First-principles data

Task: estimate the RPBE//rev-vdW-DF2 result for the surface reaction CH3C(C)C(CH2)CH3(ads) + O(ads) → CH3C(CH2)C(C)CH2(ads) + OH(ads) on Ru(10-15) (remark: not checked against measurements).
Answer: reaction energy (each species adsorbed separately) -0.10 eV

Q: What does transition-state theory on PBE0-D3(BJ) give for the gas-phase reaction AlCl2(OEt) → AlHCl2 + MeCHO (remark: not checked against measurements; the saddle lies below the separated products)?
A: The log10 of the high-pressure rate constant in s⁻¹ (200 °C) is -3.0, the log10 of the high-pressure rate constant in s⁻¹ (300 °C) is 0.1 and the log10 of the high-pressure rate constant in s⁻¹ (400 °C) is 2.0.